r²SCAN run on amorphous indium gallium oxide with an atomic In:Ga ratio of 1:2, O atom (bonded to 3 In and 1 Ga; 3.84 Å from the defect) at an O vacancy (charge +2; the missing O was bonded to 1 In and 2 Ga; nearest metals Ga at 1.8 Å, In at 2.1 Å, Ga at 2.6 Å, Ga at 3.2 Å and In at 3.3 Å) (remark: not checked against measurements; a learned potential made the glass; includes a lasting rearrangement of the glass; without the cell's charged background, about 0.2 eV higher per unit of positive charge; with the core hole its sign may differ) finished: initial-state O 1s binding-energy shift (relative to its element's mean in the defect-free film) = 0.79 eV, initial-state O 1s binding-energy shift (relative to the same atom without the defect) = 0.15 eV
r²SCAN run on amorphous multicomponent oxide with In, Ga and Zn cations in a mole ratio of 1:2:1, O atom (bonded to 3 Ga; 3.35 Å from the defect) at interstitial H (charge +1; as a hydroxyl; nearest metals Ga at 2.4 Å, Ga at 2.5 Å, Zn at 2.9 Å, In at 3.1 Å and Ga at 3.2 Å) (remark: not checked against measurements; a learned potential made the glass; without the cell's charged background, about 0.2 eV higher per unit of positive charge; with the core hole its sign may differ) finished: initial-state O 1s binding-energy shift (relative to its element's mean in the defect-free film) = 0.83 eV, initial-state O 1s binding-energy shift (relative to the same atom without the defect) = 0.30 eV
r²SCAN run on amorphous indium gallium oxide with an atomic In:Ga ratio of 1:5, O atom (bonded to 3 Ga; 2.69 Å from the defect) at an O vacancy holding two H (charge 0; as two H on metals; the missing O was bonded to 1 In and 2 Ga; nearest metals Ga at 2.0 Å, In at 2.0 Å, Ga at 2.4 Å, Ga at 3.0 Å and Ga at 3.2 Å) (remark: not checked against measurements; a learned potential made the glass; with the core hole its sign may differ) finished: initial-state O 1s binding-energy shift (relative to its element's mean in the defect-free film) = 0.65 eV, initial-state O 1s binding-energy shift (relative to the same atom without the defect) = 0.40 eV
r²SCAN run on amorphous In-Ga-Zn oxide (In:Ga:Zn = 2:1:3), O atom (bonded to 1 In and 3 Zn; 3.29 Å from the defect) at an O vacancy holding one H (charge +1; as H on metal; the missing O was bonded to 1 In, 1 Ga and 2 Zn; nearest metals Zn at 1.8 Å, Zn at 1.9 Å, In at 2.2 Å, Ga at 2.3 Å and Zn at 3.4 Å) (remark: not checked against measurements; a learned potential made the glass; without the cell's charged background, about 0.2 eV higher per unit of positive charge; with the core hole its sign may differ) finished: initial-state O 1s binding-energy shift (relative to its element's mean in the defect-free film) = 0.00 eV, initial-state O 1s binding-energy shift (relative to the same atom without the defect) = 0.12 eV
r²SCAN run on amorphous indium zinc oxide with an atomic In:Zn ratio of 2:1, O atom (bonded to 2 In and 2 Zn; to 3 In and 2 Zn without the defect; 3.63 Å from the defect) at an O vacancy holding one H (charge -1; as H on metal; the missing O was bonded to 3 In; nearest metals In at 1.8 Å, In at 2.1 Å, In at 2.7 Å, In at 3.5 Å and In at 3.6 Å) (remark: not checked against measurements; a learned potential made the glass; it may ionize in a larger cell; metals trap two of the electrons, and in HSE06 such forms are almost never as stable as charge +1; without the cell's charged background, about 0.2 eV higher per unit of positive charge; with the core hole its sign may differ) finished: initial-state O 1s binding-energy shift (relative to its element's mean in the defect-free film) = 0.09 eV, initial-state O 1s binding-energy shift (relative to the same atom without the defect) = 0.10 eV
r²SCAN run on amorphous multicomponent oxide with In, Ga and Zn cations in a mole ratio of 3:2:1, O atom (bonded to 3 In and 1 Ga; to 2 In and 1 Ga without the defect; 2.51 Å from the defect) at an O vacancy with one H 6.8 Å away (charge +1; as H on metal; the missing O was bonded to 2 In, 1 Ga and 1 Zn; the metals nearest to the vacant site are Zn at 1.9 Å, In at 1.9 Å, Ga at 2.3 Å, In at 2.5 Å and In at 3.4 Å) (remark: not checked against measurements; a learned potential made the glass; includes a lasting rearrangement of the glass; without the cell's charged background, about 0.2 eV higher per unit of positive charge; with the core hole its sign may differ) finished: initial-state O 1s binding-energy shift (relative to its element's mean in the defect-free film) = -0.05 eV, initial-state O 1s binding-energy shift (relative to the same atom without the defect) = 0.22 eV
r²SCAN run on amorphous gallium zinc oxide with an atomic Ga:Zn ratio of 1:1, O atom (bonded to 1 Ga and 3 Zn; 3.42 Å from the defect) at interstitial H (charge -1; as H on metal; nearest metals Ga at 1.6 Å, Zn at 2.2 Å, Ga at 2.5 Å, Zn at 2.9 Å and Zn at 3.0 Å) (remark: not checked against measurements; a learned potential made the glass; usually not the lowest form at this charge; without the cell's charged background, about 0.2 eV higher per unit of positive charge; with the core hole its sign may differ) finished: initial-state O 1s binding-energy shift (relative to its element's mean in the defect-free film) = -0.25 eV, initial-state O 1s binding-energy shift (relative to the same atom without the defect) = -0.13 eV
r²SCAN run on amorphous gallium zinc oxide with an atomic Ga:Zn ratio of 5:1, O atom (bonded to 3 Ga; 3.52 Å from the defect) at interstitial H (charge -1; as a hydroxyl; nearest metals Ga at 2.5 Å, Zn at 2.6 Å, Ga at 2.7 Å, Zn at 2.8 Å and Ga at 3.0 Å) (remark: not checked against measurements; a learned potential made the glass; metals trap two of the electrons; without the cell's charged background, about 0.2 eV higher per unit of positive charge; with the core hole its sign may differ) finished: initial-state O 1s binding-energy shift (relative to its element's mean in the defect-free film) = -0.56 eV, initial-state O 1s binding-energy shift (relative to the same atom without the defect) = 0.02 eV